Calculations on an O atom (bonded to 1 In, 1 Ga and 1 Zn; 2.93 Å from the defect) at an O vacancy (charge 0; the missing O was bonded to 3 In and 1 Zn; nearest metals In at 1.3 Å, In at 2.1 Å, Zn at 2.2 Å, In at 2.9 Å and Ga at 3.0 Å) in amorphous-phase InGaZnO4 with r2SCAN (remark: such values missed their lab check; a learned potential made the glass) yield a ¹⁷O quadrupolar coupling constant C_Q of 4.87 MHz and a η (EFG) of 0.81.